| crystal | space group | system | method | result |
|---|---|---|---|---|
| Cu2Zn3O5 | I-4m2 | temperature: 300 | DFT-HSE06 | four-phonon contribution to the total scattering rate of heat-carrying phonons at 300 K (HSE06) 8 %; phonon MFP at 50% of cumulative κL at 300 K from the HSE06 Boltzmann transport equation 42.8 nm |
| Ga2Te5 | P4/mcc | (110) facet | r2SCAN+rVV10 | workfunction 4.06 eV |
| K5InSe4 | P2_1/c | (10-2) facet | r2SCAN+rVV10 | surface energy 0.34 J m⁻² |
| NiGe2SiO7 | P1 | - | DFT-PBEsol | volume 10.4 Å³ per atom |
| LuB3O6 | Cc | - | DFT-r2SCAN | volume 10.8 Å³ per atom |
| Pd5SnGe2 | I4/mcm | - | DFT-r2SCAN | total magnetic moment per atom 0.00 μB per atom |
| HfCoAl2 | Cmcm | (041) facet, no spin | DFT-r2SCAN | workfunction 4.05 eV |
| Ba4ScCrMo2O12 | R-3m | double counting: following, bands: r2scan, kelvin: 600 | r2SCAN+DMFT at 600 K | resistivity change with the assumed scattering rate scaled by 0.1 28 %; DMFT-calculated S²/ρ in the PM phase at 600 K 3.9 μW/(cm K²); κel (DMFT, PM phase, T = 600 K) 1.6 W/m·K |
| Ag2Ba6CdSi4Te16 | I-42d | temperature: 300 | Boltzmann equation in PET-MAD, on a structure that the potential relaxed and DFT didn't | mean LTC at 300 K (phonon Boltzmann equation, machine-learned force field) 0.47 W/m·K; phonon thermal conductivity in the direction of highest conductivity at 300 K from Boltzmann transport calculations with an ML potential 0.49 W/m·K; κL along the lowest-κ direction at 300 K (MLIP, BTE) 0.45 W/m·K; κL anisotropy (max/min) at 300 K from the phonon BTE with an ML potential 1.09; direction-averaged LTC in the isotopically pure limit at 300 K (MLP-based phonon BTE) 0.47 W/m·K; MLIP-BTE average phonon linewidth normalized by frequency at 300 K 4.58 % |
| Tl2In10Sn3Te19 | C2 | - | r2SCAN+rVV10 | enthalpy of formation -0.38 eV/atom |
| CaThNb2O8 | C2 | - | r2SCAN, quasi-harmonic to first order | average linear CTE at 300 K (r2SCAN) 13.0 ppm/K; r2SCAN-calculated mean Grüneisen constant at 300 K 1.84; r2SCAN thermal pressure coefficient at 300 K 4.48 MPa/K; axial thermal expansivity along a at T = 300 K from r²SCAN -7.7 ppm/K; linear thermal expansion coefficient along the b axis at 300 K (r2SCAN) 16.4 ppm/K; c-axis CTE at 300 K (r2SCAN) 26.1 ppm/K |
| Ti2InN | R-3m | - | DFT-r2SCAN | √⟨v_F²⟩ 3.21 10⁵ m/s; plasma frequency ωp along a 3.26 eV; plasma frequency along the b axis 3.26 eV; plasma frequency along the c axis 3.58 eV; ωp,max/ωp,min 1.10 |